At the LDA+SOC level, GaPTe2Se2 in P1 shows a mh* (harmonic average over directions) of 0.309 m_0.
At the PBEsol level, rhombohedral Ag2PbSnCl6 in R3, #146 (remark: doubtful) shows a mh* (harmonic average over directions) of 1.400 m_0.
According to r2SCAN, YLuPdZnO6 in R3 has a mh* (harmonic average over directions) of 1.680 m_0, a highest zone-center phonon frequency of the computed cell of 638.9 1/cm and an excess enthalpy over a mechanical mixture of R-3 Y2PdZnO6 and R-3 Lu2PdZnO6 of 0.836 meV/atom.
According to HSE06, orthorhombic NaLi2VS2Se2 in Cmm2, #35 (remark: doubtful) has a mh* (harmonic average over directions) of 2.647 m_0.
At the PBEsol level, rhombohedral CdSnSeTe in R3m, #160 shows a mh* (harmonic average over directions) of 0.311 m_0.
According to vdW-DF3-opt1, monoclinic K2LaBiSe4 in P2/m, #10 (remark: doubtful) has a mh* (harmonic average over directions) of 0.902 m_0.
According to WC, tetragonal zinc tantalate in P4_2/mnm, #136 has a mh* (harmonic average over directions) of 1.881 m_0.
According to r²SCAN+D3(BJ), rhombohedral SrSn2N2 in R-3m, #166 has a mh* (harmonic average over directions) of 0.354 m_0.
At the r2SCAN level, monoclinic SnPb3S3Se in Cm, #8 (remark: doubtful) shows a mh* (harmonic average over directions) of 0.131 m_0.
According to r2SCAN, Ba3Bi2O8 in R-3m has a mh* (harmonic average over directions) of 0.852 m_0.
According to WC, tetragonal BeZnGe2As4 in I-4, #82 has a mh* (harmonic average over directions) of 0.114 m_0.
According to LDA, orthorhombic Al3As2Sb in Imm2, #44 (remark: doubtful) has a mh* (harmonic average over directions) of 0.206 m_0.
According to PBEsol, rhombohedral SrCaNCl in R3m, #160 (remark: doubtful) has a mh* (harmonic average over directions) of 2.459 m_0.
At the rVV10 level, AgH4MoNSe4 in I-4 shows a mh* (harmonic average over directions) of 0.974 m_0.
According to LDA, MgZn4SeTe4 in Imm2 has a mh* (harmonic average over directions) of 0.218 m_0.
According to PBEsol, orthorhombic MgCd3SeTeS2 in Amm2, #38 has a mh* (harmonic average over directions) of 0.309 m_0, a G_VRH of 15.25 GPa, an isotropic Young's modulus in the Voigt–Reuss–Hill (VRH) scheme of 41.65 GPa, a highest zone-center phonon frequency of the computed cell of 339.6 1/cm, an excess enthalpy over a mechanical mixture of Amm2 MgCd3SeTe3 and Amm2 MgCd3SeS3 of 28.33 meV/atom and a νH of 0.365.
At the WC level, cubic Ca6SnO8 in Fm-3m, #225 shows a mh* (harmonic average over directions) of 1.063 m_0.
According to mBEEF, YScAl2N4 in P2/m has a mh* (harmonic average over directions) of 0.475 m_0.
According to r2SCAN, Sr2Ga2Si2PN5 in P1 has a mh* (harmonic average over directions) of 1.202 m_0.
According to r2SCAN, orthorhombic InGaAl3Sb5 in Imm2, #44 has a mh* (harmonic average over directions) of 0.161 m_0, a G_VRH of 30.34 GPa, an isotropic Young's modulus in the Voigt–Reuss–Hill (VRH) scheme of 76.38 GPa, a νH of 0.259 and a Vickers hardness (empirical model) of 4.581 GPa.
According to rev-vdW-DF2, tetragonal Rb2TlTaSe4 in I-42m, #121 (remark: doubtful) has a mh* (harmonic average over directions) of 0.971 m_0.
According to r²SCAN+D3(BJ), monoclinic AuZrPO5 in C2/c, #15 (remark: doubtful) has a mh* (harmonic average over directions) of 3.067 m_0.
At the r2SCAN level, tetragonal Be2CdHgTe4 in I-4, #82 shows a mh* (harmonic average over directions) of 0.325 m_0.
According to PBEsol, K2NaAs in F-43m has a mh* (harmonic average over directions) of 0.280 m_0, a G_VRH of 7.77 GPa, an isotropic Young's modulus in the Voigt–Reuss–Hill (VRH) scheme of 20.47 GPa, an elastic constant C11 of 26.98 GPa and an elastic constant C12 of 14.45 GPa.